compound  case  theory  remark  result
amorphous SiO2 with 4.1 F per nm²  etch step (*O)SiF3 + H2O(g) → *OH + SiF3(OH)(g) (H2O breaking the last Si-O back bond; once the site has reacted with 1 HF), at the Si that starts bonded to F at 1.56, F at 1.57, F at 1.57 and O at 1.61 Å, whose 1.61 Å bond breaks, 1.45 nm² cell  HSE06-D3(BJ)//r²SCAN+rVV10 with a CCSD(T) cluster correction  r2SCAN+rVV10 missed its lab check on barriers; one patch of a glass that a learned potential made; one site of one small amorphous model; the surface is metastable, as it has a lower form  activation barrier (from the adsorbed state) 1.11 eV; transition-state energy (relative to the separated reactants) 0.84 eV; reverse barrier (from the adsorbed products) 1.32 eV; overall barrier (largest rise from any state to a later one, desorption included) 1.11 eV
otherwise H-covered Si(110)  reaction Si3H8(g) → Si2H5* + SiH3* (dissociative adsorption) at two top atoms that surface each other across a trough (bare Si and bare Si), 1.25 nm² cell  rev-vdW-DF2//r²SCAN+rVV10  r2SCAN+rVV10 missed its lab check on barriers  activation barrier (from the adsorbed state) 0.47 eV; transition-state energy (relative to the separated reactants) -0.09 eV; reverse barrier 2.42 eV; overall barrier (largest rise from any state to a later one) 0.47 eV
Si0.5Ge0.5(100)-(2×1), with one F on each dimer atom  etch step H(g) → H (on its neighbour Si), with the surface's Ge-Si parted (the first reaction of H• near the Ge-Si back bond of (*Si)2GeF2; once the site has reacted with 1 F2), at a site where one Si atom starts bonded to Si at 2.35, Ge at 2.39, Ge at 2.39, Ge at 2.40 Å, 1.22 nm² cell  r²SCAN+rVV10  this method missed its lab check on barriers; another bond may react more easily; no saddle was found; one random arrangement of the alloy; semilocal DFT tends to lower or remove radicals' barriers  activation barrier (from the start of the path) 0.00 eV